Formula	Symmetry	System	Method	Remark	Result
Mo4W2Nb	I4mm	(100) surface plane, film 7.9 angstroms in thickness	r²SCAN	doubtful: the cell's symmetry or starting geometry may have kept it from a lower structure	specific surface energy 3.75 J/m^2
Zr3TiS8	-	neutral Zr vacancy in a sheet, 36-atom cell	HISS	-	conduction band minimum below the vacuum level 5.19 eV
Sn4CuCo3Ag2Ni6	Cm	-	HSE06	doubtful: it includes the strain energy of another functional's geometry	formation energy per atom -0.02 eV atom⁻¹
ZnRh2Y2	C2/c	(100) surface plane, film 4.8 angstroms in thickness	GGA-PBEsol	-	specific surface energy 1.38 J/m^2
Cu2HfSi2	I4/mmm	Zn dopant on a Si site, on 1 of 10 sublattice sites	AM05	-	density of states within about 0.4 eV of the Fermi energy 0.209 states/eV per atom
ZnAgCr4Te4Se4	Imm2	-	r²SCAN	-	density 5.993 g/cc; mean NN distance 2.563 Å; lattice constant a 7.719 Å; cell parameter along the b axis 7.793 Å; length of lattice vector c 11.12 Å; avg. distance from Te to its 4 NNs 2.713 Å
Ni3IrSi2	Pmc21	-	GGA-PBEsol	-	density of states within about 0.4 eV of the Fermi energy 0.325 states/eV per atom
NiRhP	P4/nmm	(100) surface plane, film 6.9 angstroms in thickness	MACE-MPA-0 (machine-learned potential)	-	specific surface energy 1.59 J/m^2
ordered PtSSe0.75Te0.25	Pm	Bi dopant on a S site (site 3 of 4), on 1 of 8 sublattice sites	LDA	-	density of states within about 0.4 eV of the Fermi energy 0.293 states/eV per atom
Na3AsS4	Pmn21	-	LDA	-	conduction-band effective mass 0.52 m0
V2Mg2O7	C2/m	(110) surface plane, film 5.0 angstroms in thickness	r²SCAN	-	specific surface energy 0.67 J/m^2
Cs3BP2	C2/c	(110) surface, 13.2 Å film	GGA-PBEsol	-	conduction band minimum below the vacuum level 1.15 eV